Computed values

Task: estimate the DFT-HSE06 result for an In substitutional on Hf complexed with an In substitutional on Hf in monoclinic hafnium dioxide.
Answer: E_b (energy cost of separating the pair) for In_{Hf}^{0} + In_{Hf}^{0} ⇌ (In_{Hf}-In_{Hf})^{0} 1.28 eV and E_b (energy cost of separating the pair) for In_{Hf}^{-1} + In_{Hf}^{-1} ⇌ (In_{Hf}-In_{Hf})^{-2} -0.17 eV

Q: What does DFT-r2SCAN give for a Ga substitutional on Si complexed with an interstitial H atom in α-quartz silicon dioxide?
A: The E_b (energy cost of separating the pair) for Ga_{Si}^{0} + H_{i}^{+1} ⇌ (Ga_{Si}-H_{i})^{+1} is 0.88 eV, the E_b (energy cost of separating the pair) for Ga_{Si}^{-1} + H_{i}^{+1} ⇌ (Ga_{Si}-H_{i})^{0} is 1.87 eV and the E_b (energy cost of separating the pair) for Ga_{Si}^{-1} + H_{i}^{-1} ⇌ (Ga_{Si}-H_{i})^{-2} is -0.91 eV.